Computed values

| Crystal | Symmetry | System | Method | Remark | Result |
|---|---|---|---|---|---|
| H-phase Ti<sub>2</sub>AlC | - | neutral Al antisite on the C site, 32-atom supercell | r2SCAN meta-GGA | - | electronic density of states near the Fermi level (within about 0.4 eV) 0.443 states/eV per atom |
| TiTaSi<sub>4</sub> | P2<sub>1</sub>/m, No. 11 | - | r2SCAN meta-GGA | - | electronic density of states near the Fermi level (within about 0.4 eV) 0.382 states/eV per atom |
| Ti2AlN | P63/mmc | - | DFT (PBE) | - | electronic density of states near the Fermi level (within about 0.4 eV) 0.456 states/eV per atom |
| InGaNAs | P3m1, No. 156 | O dopant on a N site, +2.4% biaxial strain in the (0001) plane (indexed on the ordered cell), 1 in 9 | DFT (PBEsol) | - | electronic density of states near the Fermi level (within about 0.4 eV) 0.319 states/eV per atom |
| Nb<sub>2</sub>WMo | P2/m, No. 10 | Sc dopant on a Nb site, 6.25% Sc substitution | DFT (PBE) | - | electronic density of states near the Fermi level (within about 0.4 eV) 0.766 states/eV per atom |
| Mn3IrN | Pm-3m | Pb substituting for Ir, 25% Pb | DFT (PBE) | doubtful | electronic density of states near the Fermi level (within about 0.4 eV) 1.240 states/eV per atom |
| TaWN<sub>2</sub> | Pmm2, No. 25 | - | DFT (PBE) | - | electronic density of states near the Fermi level (within about 0.4 eV) 0.383 states/eV per atom |
| Pt2Bi3P | P21 | - | DFT (PBEsol) | - | electronic density of states near the Fermi level (within about 0.4 eV) 0.354 states/eV per atom; E<sub>mix</sub> (ref. PtP<sub>2</sub> and PtBi<sub>2</sub>, both Pa-3) 132.6 meV atom⁻¹ |
| TiHfCN | P4mm | O substituting for N (next to 1 Hf and 5 Ti), 1 in 8 | r2SCAN meta-GGA | - | electronic density of states near the Fermi level (within about 0.4 eV) 0.249 states/eV per atom |
| tetragonal WSi<sub>2</sub> | - | Re dopant on a W site, site fraction 1/9 | r2SCAN meta-GGA | - | electronic density of states near the Fermi level (within about 0.4 eV) 0.124 states/eV per atom |
| CaPd<sub>5</sub> | P6/mmm, No. 191 | - | AM05 | - | electronic density of states near the Fermi level (within about 0.4 eV) 0.817 states/eV per atom |
| NbSSe | Pm, No. 6 | neutral H at an interstitial site, 36-atom supercell | PBE+D3(BJ) | doubtful: it relaxed to a cell whose proportions differ from the given one's by over 8% | electronic density of states near the Fermi level (within about 0.4 eV) 0.594 states/eV per atom |
| TaNbSSe<sub>3</sub> | P3m1, No. 156 | neutral Se vacancy (site 1 of 6), 36-atom supercell | PBE+D3(BJ) | doubtful | electronic density of states near the Fermi level (within about 0.4 eV) 0.615 states/eV per atom |
| φ-AgIn<sub>2</sub> | I4/mcm, No. 140 | Cd dopant on an In site, 25% Cd substitution | DFT (PBE) | - | electronic density of states near the Fermi level (within about 0.4 eV) 0.398 states/eV per atom |
| rock-salt TiN | Fm-3m, No. 225 | Bi dopant on a Ti site, site fraction 1/16 | DFT-LDA | - | electronic density of states near the Fermi level (within about 0.4 eV) 0.374 states/eV per atom |
| PdGa<sub>5</sub> | I4/mcm, No. 140 | Pb dopant on a Ga site (2-fold site), site fraction 1/20 | r2SCAN meta-GGA | - | electronic density of states near the Fermi level (within about 0.4 eV) 0.234 states/eV per atom |
| Hf<sub>2</sub>TeSe<sub>3</sub> | P-3m1, No. 164 | Nb dopant on a Hf site (next to 4 Se and 2 Te), 25% Nb substitution | r2SCAN meta-GGA | - | electronic density of states near the Fermi level (within about 0.4 eV) 0.304 states/eV per atom |
| Pt2Ga3 | P-3m1 | Cd substituting for Ga (6-fold site), 5.56% Cd | DFT (PBEsol) | - | electronic density of states near the Fermi level (within about 0.4 eV) 0.243 states/eV per atom |
| Mn2Co4GaSi | R-3m | - | r2SCAN meta-GGA | - | electronic density of states near the Fermi level (within about 0.4 eV) 0.411 states/eV per atom; spin polarization near the Fermi level 59.22 %; maximum local spin moment 2.933 Bohr magnetons |
| HgReO3 | Pm-3m | In substituting for Re, 1 in 8 | r2SCAN meta-GGA | - | electronic density of states near the Fermi level (within about 0.4 eV) 0.518 states/eV per atom |
| Sr<sub>2</sub>CuO<sub>2</sub>I<sub>2</sub> | - | 2D sheet | PBE+D3(BJ) | - | electronic density of states near the Fermi level (within about 0.4 eV) 0.161 states/eV per atom |
| BaPbBiSbS<sub>6</sub> | Cm, No. 8 | - | r2SCAN meta-GGA | - | electronic density of states near the Fermi level (within about 0.4 eV) 0.179 states/eV per atom |
| ThGa<sub>2</sub> | P6/mmm, No. 191 | Si dopant on a Ga site, -0.75% biaxial strain in the (0001) plane, 1/16 doping | r2SCAN meta-GGA | doubtful | electronic density of states near the Fermi level (within about 0.4 eV) 0.468 states/eV per atom |
| Ti<sub>4</sub>TeS<sub>3</sub> | P-6m2, No. 187 | - | LDA (VWN) | - | electronic density of states near the Fermi level (within about 0.4 eV) 0.729 states/eV per atom |